monoclinic Ag2Cu2Pt3 in C2/m / HSE12s / density of states within about 0.2 eV of the Fermi level: 0.407 states/eV per atom
L12 AgCu3 / rev-vdW-DF2 / density of states within about 0.2 eV of the Fermi level: 0.308 states/eV per atom / shear modulus (Hill average): 44.48 GPa / Young's modulus (Hill average): 120.0 GPa / elastic constant C11: 164.6 GPa / elastic constant C12: 117.0 GPa / elastic constant C44: 67.54 GPa
rhombohedral C2TiV2 in R-3m / optB88-vdW / density of states within about 0.2 eV of the Fermi level: 0.375 states/eV per atom
tetragonal Pd2TiZr in P4/mmm, (001) biaxial strain, ε = -1.5% / LAK / density of states within about 0.2 eV of the Fermi level: 0.850 states/eV per atom / mean Fermi velocity: 4.000 10⁵ m/s / energy relative to the unstrained cell: 4.709 meV/atom / mean in-plane stress, positive in tension: -2.828 GPa
Fe3CoPt2Ni2 in Pmmm / optPBE-vdW / density of states within about 0.2 eV of the Fermi level: 0.760 states/eV per atom / spin polarisation near the Fermi level: -38.25 % / largest spin moment on one atom: 2.774 μB
trigonal RuTi2 in P-3m1 / LDA / density of states within about 0.2 eV of the Fermi level: 1.188 states/eV per atom / spin polarisation near the Fermi level: -3.98 % / largest spin moment on one atom: 0.599 μB
orthorhombic AgCu4Pt3 in Pmm2 / optB88-vdW / density of states within about 0.2 eV of the Fermi level: 0.472 states/eV per atom
Co4Al3Ni in Immm / r²SCAN / density of states within about 0.2 eV of the Fermi level: 0.524 states/eV per atom / spin polarisation near the Fermi level: -38.11 % / largest spin moment on one atom: 1.880 μB
Hg2Pt2Ga in C2/c / vdW-DF2 / density of states within about 0.2 eV of the Fermi level: 0.323 states/eV per atom
C15 Co2Sc / HSE (remark: doubtful: the cell isn't fully relaxed) / density of states within about 0.2 eV of the Fermi level: 0.517 states/eV per atom / spin polarisation near the Fermi level: -8.53 % / elastic constant C11: -302.3 GPa / elastic constant C12: 342.5 GPa / elastic constant C44: -446.4 GPa / largest spin moment on one atom: 1.848 μB
orthorhombic NbW3 in Cmcm / GGA-PBEsol (remark: doubtful) / density of states within about 0.2 eV of the Fermi level: 0.354 states/eV per atom
tetragonal Co3Ir4V in I4/mmm / PBEsol+SOC / density of states within about 0.2 eV of the Fermi level: 1.131 states/eV per atom / largest spin moment on one atom: 1.368 μB / largest orbital moment on one atom, in size: 0.069 μB